DFT results

initially bare Mo(100), then modified (added S: 7.6 per nm²), recoil ejection of Mo from the surface, kick along the outward normal to the Mo atom, which has 9 Mo-Mo and 4 Mo-S bonds to the surface and lies 1.25 Å below the highest atom, 0.79 nm² cell at 0 K, one trajectory after a recoil of 8.432 eV by r2SCAN molecular dynamics -> restoring force on the molybdenum atom at t = 14.14 fs 3.75 eV/Å, restoring force on the molybdenum atom at t = 26.44 fs 3.37 eV/Å, restoring force on the molybdenum atom at t = 43.42 fs 1.66 eV/Å, restoring force on the molybdenum atom at t = 62.4 fs 1.93 eV/Å, restoring force on the molybdenum atom at t = 80.4 fs 1.90 eV/Å, restoring force on the molybdenum atom at t = 105.36 fs 1.59 eV/Å